BaHfInSi₂ (Cmmm, #65) by revTPSS (remark: doubtful: it includes the strain energy of another functional's geometry) → formation energy from the elements -0.30 eV/atom
RuNiGeSi (Pmn2₁, #31) by vdW-DF-cx (remark: doubtful: it includes the strain energy of another functional's geometry) → formation energy from the elements -0.39 eV/atom
WAs (P63mc) by GGA-PBEsol → formation energy from the elements 0.41 eV/atom
Sn₂P (I4₁/amd, #141) by PBE+D3(BJ) → formation energy from the elements 0.02 eV/atom
GeSi₂N₄ (Pm, #6) by LDA (remark: doubtful: it includes the strain energy of another functional's geometry) → formation energy from the elements -1.02 eV/atom
Ti₇Ru₃Al₄ (P4mm, #99) by GGA-PBEsol (remark: doubtful: it includes the strain energy of another functional's geometry) → formation energy from the elements -0.48 eV/atom
InGa2Sb2As (Imm2) by PET-OMat-S (machine-learned potential) → formation energy from the elements -0.18 eV/atom
SiSn (R3m) by LDA → formation energy from the elements 0.18 eV/atom
TaNb₂N₃ (Amm2, #38) by SevenNet-l3i5 (machine-learned potential) → formation energy from the elements -1.14 eV/atom
silver bismuth selenide (P3m1, #156) by MACE-MPA-0 (machine-learned potential) → formation energy from the elements -0.16 eV/atom; vs expt.: AgBiSe2 (P-3m1): formation enthalpy -94.1 kJ/mol (298 K, EMF)
MgSnO₂ (P4mm, #99) by PBE+D3 → formation energy from the elements -1.86 eV/atom
Sn₂Si₄CGe₅ (P3m1, #156) by revPBE (remark: doubtful: it includes the strain energy of another functional's geometry) → formation energy from the elements 0.31 eV/atom
Ga4AlP2As3 (R3m) by r2SCAN+rVV10 (remark: doubtful: it includes the strain energy of another functional's geometry) → formation energy from the elements -0.49 eV/atom
CuGeAs (F4̄3m, #216) by MACE-MPA-0 (machine-learned potential) → formation energy from the elements 0.12 eV/atom
Pt₄SiPb₃ (Pm, #6) by PET-MAD-S 1.6 (machine-learned potential) (remark: doubtful: it relaxed to a cell whose proportions differ from the given one's by over 8%) → formation energy from the elements -0.30 eV/atom
In₃AsSb₂ (P3m1, #156) by GGA-PBEsol → formation energy from the elements -0.10 eV/atom
awaruite (Ni₃Fe) by GGA-PBE (remark: doubtful: it includes the strain energy of another functional's geometry) → formation energy from the elements -0.07 eV/atom
Si₅Sn (R32, #155) by GGA-PBEsol → formation energy from the elements 0.35 eV/atom
Ga₂CO (R3m, #160) by WC (remark: doubtful: it includes the strain energy of another functional's geometry) → formation energy from the elements -0.46 eV/atom
Ba₂TlReO₆ (Fm3̄m, #225) by LAK (remark: doubtful: it includes the strain energy of another functional's geometry) → formation energy from the elements -2.19 eV/atom
Zn4GeSiO8 (I-4) by GGA-PBE (remark: doubtful: it includes the strain energy of another functional's geometry) → formation energy from the elements -1.76 eV/atom
Y₃Sc₂Ga₃N₈ (Cm, #8) by r2SCAN+rVV10 → formation energy from the elements -1.42 eV/atom
ordered YSc₀.₅In₀.₅N₂ (Cm, #8) by LDA (remark: doubtful: it includes the strain energy of another functional's geometry) → formation energy from the elements -1.58 eV/atom
Cd₅HgSe₆ (P3̄m1, #164) by MACE-MPA-0 (machine-learned potential) → formation energy from the elements -0.41 eV/atom